ordered GeSe1.5S0.5, free-standing 2D crystal by DFT (PBE) => density of states within about 0.2 eV of the Fermi level 0.215 states/eV per atom
monoclinic PtPdNi2Ge4 (Pm), +2.25% (001) biaxial strain, out-of-plane dimension fixed by DFT (PBEsol) => density of states within about 0.2 eV of the Fermi level 0.317 states/eV per atom, energy relative to the unstrained cell 14.90 meV/atom, mean in-plane stress, positive in tension 6.987 GPa